First-principles data

r²SCAN+rVV10 with HSE06 band edges run on Pm-3m RbAu(110) on I-42d CuGaSe2(110) finished: valence offset (film less substrate) = 0.434 eV, conduction offset (film less substrate) = -0.749 eV
r²SCAN+rVV10 run on ferroelectric orthorhombic ZrO2(100)/cubic BeSe(100), coincidence cell 2 finished: work of separation = 2.15 J/m², shortest distance across = 1.61 Å, interface dipole = -0.897 eV
r²SCAN+rVV10 run on C2/m NbSb2(20-1) on P4/nmm ZrS(001) finished: work of separation = 1.00 J/m², shortest distance across = 3.15 Å, contact potential = 1.52 eV
r²SCAN+rVV10 run on fcc Pt(100)/cubic SrTiO3(100) finished: shortest distance across = 2.14 Å, interface dipole = 1.41 eV
r²SCAN+rVV10 run on TaN(10-10) (P-6m2)/cubic TiNiSn(100) finished: shortest distance across = 1.98 Å, interface dipole = 1.13 eV
r²SCAN+rVV10 run on cubic NbC(100)/body-centered tetragonal In(001), coincidence cell 2 finished: work of separation = 1.23 J/m², shortest distance across = 2.37 Å, contact potential = -0.127 eV
r2SCAN run on IrSc on amorphous HfO2 (remark: a learned potential made the glass; this method failed a lab check: effective work function on HfO₂) finished: effective work function = 3.65 eV
r²SCAN+rVV10 run on cubic TaN(100)/tetragonal Ni3P(110) finished: work of separation = 3.02 J/m², shortest distance across = 2.55 Å, contact potential = -1.56 eV
r2SCAN run on rock-salt TiN [Fm-3m] finished: net moment = 0.0 μB/atom
r²SCAN+rVV10 with HSE06 band edges run on orthorhombic AlGaN2(100) [wurtzite (11-20)] on tetragonal KAgO(101) finished: valence offset (film less substrate) = -0.863 eV, conduction offset (film less substrate) = 0.566 eV
r²SCAN+rVV10 run on perovskite GdScO3(100)/tetragonal CuGaSe2(110) finished: work of separation = 1.16 J/m², shortest distance across = 1.87 Å, interface dipole = -1.18 eV
r2SCAN run on C15Mn5Y12 [No. 189] finished: density = 5.23 g/cm³, energy above competing phases = -32 meV/atom, cohesive energy = 6.06 eV/atom, states at Fermi level = 0.32 per eV per atom
r²SCAN+rVV10 run on orthorhombic GeSe(100)/rhombohedral NaYS2(0001) finished: work of separation = 0.341 J/m², shortest distance across = 2.80 Å, interface dipole = 0.866 eV
r²SCAN with HSE06 band edges run on Zn on Si(001) finished: electron barrier = 0.554 eV, hole barrier = 0.565 eV; vs measured: Zn on Si: Schottky barrier for electrons = 0.75 eV (300 K, n-type), Schottky barrier for holes = 0.5 eV (p-type)
r²SCAN+rVV10 run on orthorhombic Ir2Si(010)/hexagonal AlN(11-20) finished: shortest distance across = 1.78 Å, interface dipole = 1.13 eV
r²SCAN+rVV10 with HSE06 band edges run on cubic ZrO2(110) on cubic YN(100) finished: valence offset (film less substrate) = -2.32 eV, conduction offset (film less substrate) = 1.61 eV
r²SCAN+rVV10 run on rhombohedral InSe(0001)/orthorhombic Pb2OClF(001) finished: work of separation = 0.249 J/m², shortest distance across = 2.95 Å, interface dipole = -0.139 eV
r²SCAN+rVV10 with HSE06 band edges run on PdTe2/1L-ZrS3 junction (remark: this method failed a lab check: a barrier's change between two contacts, against spectra) finished: electron barrier = 0.253 eV, hole barrier = 1.77 eV
r²SCAN+rVV10 run on Cmcm InPO4(011) on C2/c BiVO4(010) finished: work of separation = 0.787 J/m², shortest distance across = 2.08 Å, interface dipole = -0.00273 eV
r²SCAN+rVV10 with HSE06 band edges run on zircon-type CaCrO4(101) on cubic InP(100) finished: valence offset (film less substrate) = -3.06 eV, conduction offset (film less substrate) = -0.884 eV
r²SCAN with HSE06 band edges run on CoSi2 on AlGaAs2(110) (remark: this method failed a lab check: a barrier's change between two contacts on one III–V crystal; this method failed a lab check: a barrier's change between two nitrides or other such compounds on Si or Ge) finished: electron barrier = 0.927 eV, hole barrier = 0.813 eV
r²SCAN+rVV10 run on tetragonal SmSF(001)/cubic Na2S(110), coincidence cell 2 finished: work of separation = 0.451 J/m², shortest distance across = 2.76 Å, interface dipole = 1.97 eV
r²SCAN+rVV10 run on Im-3m Nb(110) on R3m MoS2(0001) (remark: this method failed a lab check: work of separation) finished: work of separation = 1.79 J/m²
r²SCAN+rVV10 with HSE06 band edges run on phosphorene/In2Se3-tet van der Waals heterostructure (remark: this method failed a lab check: barrier for holes) finished: hole barrier from the lower sheet into the upper = -0.114 eV
r²SCAN with hybrid band edges run on 4H-SiC covered by amorphous Si0.6Zn0.4O1.6 (remark: a learned potential made the glass) finished: hole barrier = 2.87 eV
r²SCAN+rVV10 run on I4/mmm TiH2(112) on Pm-3m ZrIr3(110) finished: work of separation = 3.93 J/m², shortest distance across = 1.69 Å, contact potential = -1.46 eV
HSE06 with r²SCAN's spin-orbit shift run on CdBr2 on Bi2Se3 finished: computed lower sheet's gap = 0.915 eV, computed upper sheet's gap = 4.38 eV
r²SCAN+rVV10 run on C49 ZrSi2(010)/monoclinic Al2O3(100) (remark: this method failed a lab check: work of separation) finished: work of separation = 0.922 J/m²
r²SCAN+rVV10 with HSE06 band edges run on hexagonal CuI(11-20) on cubic Lu2O3(100) finished: valence offset (film less substrate) = 1.77 eV, conduction offset (film less substrate) = -1.35 eV
r²SCAN+rVV10 run on Fm-3m PtSn2(110) on P42/mnm TaO2(101), fit 3 finished: work of separation = 1.26 J/m², shortest distance across = 2.43 Å, contact potential = 1.01 eV
r²SCAN+rVV10 with HSE06 band edges run on cubic MnSe(100) on tetragonal CuAlSe2(110) finished: valence offset (film less substrate) = -0.00239 eV, conduction offset (film less substrate) = -0.115 eV
r2SCAN run on amorphous ZrO2 with a Hf3W metal gate (remark: a learned potential made the glass) finished: work function of the parted electrode = 3.56 eV, unrelaxed work of separation = 4.17 J/m²